Calculations on an O atom (bonded to 1 In and 2 Ga; 2.66 Å from the defect) at an O vacancy holding one H (charge -1; as H on metal; the missing O was bonded to 2 Ga and 1 Zn; nearest metals Ga at 2.0 Å, Ga at 2.2 Å, In at 2.6 Å, Zn at 2.6 Å and Ga at 3.3 Å) in a-InGaZnO4 (low density, 5.24 g/cc) with HSE06 on r²SCAN geometries (remark: such values missed their lab check; a learned potential made the glass; it may ionize in a larger cell; metals trap two of the electrons, and in HSE06 such forms are almost never as stable as charge +1) yield an electric quadrupole coupling constant C_Q of the O-17 nucleus of 5.46 MHz.